r2SCAN+rVV10 run on TlHg₃Cd₃GeAs₃S₁₂ (space group R3) finished: ΔH_f = -0.36 eV per atom
r2SCAN+U run on rhombohedral CuFeO₂ finished: lowest Γ-point optical vibrational wavenumber = 131 cm^-1
hybrid DFT (HSE06) run on MgPtBe4 (space group F-43m) finished: calculated direct band gap = 1.02 eV
revTPSS run on intermetallic Sc₃ZrAu₄ (space group Im-3m) finished: cell volume per atom = 19.3 Å³ per atom
DFT (r2SCAN) run on AcNbO4 (space group P21/c) finished: density = 6.66 g/cm3, energy above the lowest-energy combination of other phases = 67 meV atom⁻¹, E_coh per atom = 6.89 eV per atom
r2SCAN+rVV10 run on Cu₂Hg₂Cd₂In₂SnS₉ (space group P1) finished: bulk elastic modulus = 58 GPa
DFT (r2SCAN) run on V₃ZnB₈ (vanadium zinc boride) (space group P6/mmm) finished: net magnetic moment μ = 0.00 Bohr magnetons per atom
r2SCAN with the gap of HSE06, with independent particles run on CsTi₂SbO₆ (space group R3) finished: imaginary refractive index k of the film at 193 nm = 1.19, refractive index n of the film at 193 nm = 2.31
DFT (r2SCAN) run on VCr2SiB5 (space group Pmm2), no spin finished: ΔH_f = -0.33 eV per atom
DFT (r2SCAN) run on NiAlSi (nickel aluminum silicide) (space group F-43m) finished: lowest principal plasma energy = 7.38 eV, intermediate principal plasma energy normalized to the largest = 1, flat-surface absorptance averaged over the solar spectrum = 34 %, light transmittance τ_v of a layer of thickness 10 nm under daylight illumination = 67 %, −ε_1/ε_2 at 633 nm = 0.68, power reflection coefficient at 633 nm = 39 %
DFT (r2SCAN) run on Hf₃SnO₈ (hafnium tin oxide) (space group P2), (010) surface plane finished: γ_surf = 1.48 J m-2
DFT (r2SCAN) run on TaBO₄ (space group I4₁/amd), temperature: 300, grain: 20 finished: κ_L along c at 300 K (r2SCAN-BTE) = 51.93 W/mK
HSE06, with r2SCAN's spin-orbit correction run on MgSnN2 (space group P-4m2), wavelength: 470, thickness: 500, diameter: 20, bias: 1.2, gap: HSE06, bands: semilocal finished: calculated absorber energy bandgap (E_g) in the photodiode = 2.03 eV
DFT (r2SCAN) run on Ca₃MgAl₆O₁₂ (calcium magnesium aluminum oxide) (space group R3m) finished: calculated band gap E_g = 1.41 eV
r2SCAN+U run on Na₂NiO₂ (sodium nickel oxide) (space group Cmc2₁) finished: calculated direct band gap = 2.67 eV
r2SCAN, from the optical spectrum run on MgHf₃N₄ (magnesium hafnium nitride) (space group P6₃/mmc), wavelength: 633, thickness: 10 finished: intraband plasma frequency = 1.82 eV